Computed values

Calculations on MnZrF8 [C2] with r2SCAN+U (remark: the magnetic order is undecided) yield a largest atomic moment of 2.41 μB, a magnetisation of 0.27 T and a lead of parallel spins over the best other order of 0.0 meV per magnetic atom.

With r2SCAN+U, we obtain for orthorhombic Ni3NbO6 [Pbcn] a largest atomic moment of 1.67 μB, a magnetisation of 0.00 T and a lead of parallel spins over the best other order of -36 meV per magnetic atom.

With r2SCAN meta-GGA, we obtain for rhombohedral Cr2Mn2Al [R-3m] a largest atomic moment of 3.52 μB, a magnetisation of 0.00 T, a size of the spin polarisation at Fermi level of 0.00 % and a lead of parallel spins over the best other order of -275 meV per magnetic atom.

Calculations on monoclinic KNa2Sc2TiSe6 [C2/m] with r2SCAN meta-GGA (remark: the magnetic order is undecided) yield a largest atomic moment of 0.84 μB, a magnetisation of 0.01 T and a lead of parallel spins over the best other order of 0.0 meV per magnetic atom.

With r2SCAN meta-GGA, we obtain for orthorhombic VCrMn4Co6B6 [Pmm2] a largest atomic moment of 2.80 μB, a magnetisation of 1.36 T, a size of the spin polarisation at Fermi level of 53 % and a lead of parallel spins over the best other order of 85 meV per magnetic atom.

Calculations on orthorhombic Zr2Cr3Si5 [Ibam] with r2SCAN meta-GGA (remark: the magnetic order is undecided) yield a largest atomic moment of 1.56 μB, a magnetisation of 0.00 T, a size of the spin polarisation at Fermi level of 0.00 % and a lead of parallel spins over the best other order of -17 meV per magnetic atom.

Calculations on orthorhombic SrW3 [Cmcm] with r2SCAN meta-GGA (remark: the magnetic order is undecided) yield a largest atomic moment of 0.08 μB, a magnetisation of 0.00 T and a size of the spin polarisation at Fermi level of 9 %.

With r2SCAN+U, we obtain for monoclinic Mn3SiO8 [P2/m] a largest atomic moment of 2.52 μB, a magnetisation of 0.00 T and a lead of parallel spins over the best other order of -23 meV per magnetic atom.

Calculations on hexagonal Mn2GaN [P63/mmc] with DFT (PBEsol) yield a largest atomic moment of 1.43 μB, a magnetisation of 0.00 T and a lead of parallel spins over the best other order of -50 meV per magnetic atom.

With r2SCAN meta-GGA, we obtain for trigonal HfZr3Re6Zn2 [P3m1] (remark: the magnetic order is undecided) a largest atomic moment of 0.15 μB, a magnetisation of 0.02 T and a size of the spin polarisation at Fermi level of 4 %.

Calculations on tetragonal NaCa3MgAlIr2O12 [I41/a] with r2SCAN meta-GGA yield a largest atomic moment of 1.09 μB and a magnetisation of 0.00 T.

Calculations on tetragonal Y2Cu2O5 [I41/amd] with r2SCAN+U yield a largest atomic moment of 0.61 μB, a magnetisation of 0.00 T and a lead of parallel spins over the best other order of -47 meV per magnetic atom.